Calculated properties

Crystal; Symmetry; Theory; D(E) averaged from about 0.4 eV below to about 0.4 eV above E_F [states/eV per atom]; Mixing enthalpy with respect to I41/amd Os2PO5 and I41/amd Ru2PO5 [meV per atom]
RuOs3P2O10; C2/m; r²SCAN; 0.115; -3.780